orthorhombic In4Al2B2Sb5As3 (#44) / PBEsol (remark: doubtful: the cell and its end members may not have kept one structure) / In2AlBAs4–In2AlBSb4 mixing energy (Amm2 endmembers as reference) 56.42 meV/atom